Calculated properties

According to HSE06 on r²SCAN geometries, an O atom (neighbours Ga at 1.78 Å (which has 4 O), Zn at 1.92 Å (4 O), Zn at 1.94 Å (3 O); 2.42 Å from the defect) at an O vacancy holding two H (charge +1; as two H on metals; the missing O was bonded to 1 In and 3 Zn; nearest metals Zn at 1.8 Å, In at 2.0 Å, Zn at 2.1 Å, Zn at 3.0 Å and Zn at 3.1 Å) in amorphous InGaZnO4 of low density (4.75 g/cm³) (remark: a learned potential made the glass; the structure isn't a minimum in HSE06; this form is never the stable one in HSE06) has a local s spin magnetization inside the PAW sphere of 0.004 electrons and a p-projected spin density integrated over the atomic PAW sphere of 0.106 electrons. According to HSE06 on r²SCAN geometries, an In atom (neighbours O at 2.13, 2.20, 2.21, 2.23, 2.23 and 2.25 Å; nearest metal Zn at 3.08 Å; 4.31 Å from the defect) at interstitial H (charge 0; as H on metal; nearest metals Zn at 1.7 Å, In at 2.5 Å, Ga at 2.6 Å, In at 2.7 Å and In at 2.7 Å) in amorphous In-Ga-Zn-O (In:Ga:Zn = 2:1:1) (remark: a learned potential made the glass; this form is never the stable one in HSE06) has a local s spin magnetization inside the PAW sphere of -0.002 electrons, a p-projected spin density integrated over the atomic PAW sphere of 0.000 electrons and a d-orbital spin population in the atom's PAW sphere of 0.001 electrons.